Computed values

At the r²SCAN level, a free-standing (111) nanofilm (thickness 4.04 nm) of NiSi2 [#225] (39 atomic layers, both faces Si-terminated and cut 0.78 Å above the next Ni layer, 300 K, current along [10-1], by projection on atomic spheres) shows a layer-resolved ballistic conductance fraction (layer 19 from the top, Si plane) of 1.4 %, a layer-resolved ballistic conductance fraction (layer 20 from the top, Ni plane) of 5.0 %, a layer-resolved ballistic conductance fraction (layer 21 from the top, Si plane) of 1.4 %, a layer-resolved ballistic conductance fraction (layer 22 from the top, Si plane) of 1.4 %, a layer-resolved ballistic conductance fraction (layer 23 from the top, Ni plane) of 4.9 % and a layer-resolved ballistic conductance fraction (layer 24 from the top, Si plane) of 1.4 %.